- Sb-doped Ag (dilute limit, −1.5 GPa, 620 °C): VASP (PBE) (remark: positive pressure is hydrostatic tension) solute–vacancy pair binding energy (E_bind) 0.289 eV, solute–vacancy exchange barrier 0.476 eV, attempt rate 1.93 THz, log10 of the impurity diffusion coefficient in cm² s⁻¹ -9.676
- Tl-doped Cu (dilute limit, −0.3 GPa, 330 °C): VASP (PBE) (remark: positive pressure is hydrostatic tension) solute–vacancy pair binding energy (E_bind) 0.392 eV, solute relaxation volume Ω_rel 13.7 Å^3, activation energy for solute diffusion 1.47 eV, log10 of the impurity diffusion coefficient in cm² s⁻¹ -14.35